First-principles data

Task: estimate the r2SCAN+D3(BJ) result for substitutional Bi on the Te site (site 5 of 5) in ordered Sb₂S₀.₅Te₂.₅ (Pm) (10% Bi).
Answer: a 7.316 angstrom, b 4.224 angstrom and ⟨d⟩ from the doped site to its 6 NNs 3.161 angstrom

Q: What does r²SCAN give for La₆SnSb (P4/mmm)?
A: The a is 5.023 angstrom and the c-axis length is 10.04 angstrom.

Q: What does r²SCAN give for substitutional Ca on the Sn site in pyrite-type SnO₂ (Pa-3) (1 in 16)?
A: The a is 5.131 angstrom, the ⟨d⟩ from the doped site to its 6 NNs is 2.266 angstrom and the relative variation of the volume per atom is 1.793 %.

Task: estimate the r²SCAN result for Zn substituting for Ga in MgPd2Ga (P4/mmm) (1 in 8).
Answer: a 4.305 angstrom, c-axis length 3.212 angstrom, ⟨d⟩ from the doped site to its 8 NNs 2.708 angstrom and relative variation of the volume per atom -0.160 %

Q: What does rVV10 give for substitutional Te on the I site (site 2 of 3) in SnI₂ (C2/m) (1 in 18)?
A: The a is 14.31 angstrom, the b is 4.493 angstrom, the c-axis length is 10.85 angstrom, the ⟨d⟩ from the doped site to its 2 NNs is 3.069 angstrom and the relative variation of the volume per atom is -1.867 %.

In experiments on Cu2ZnGeTe4 (I-42m), a = 5.999 Å (reported as stannite, Cu/Zn disorder likely, X-ray diffraction).
Q: What does r²SCAN give for stannite-type Cu₂ZnGeTe₄?
A: The a is 6.032 angstrom and the c-axis length is 11.97 angstrom.

Q: What does r²SCAN give for La2RuPd (Fm-3m)?
A: The a is 7.210 angstrom.

Q: What does r2SCAN+D3(BJ) give for TiPt₃Te₈ (P-3m1)?
A: The a is 3.996 angstrom and the c-axis length is 22.30 angstrom.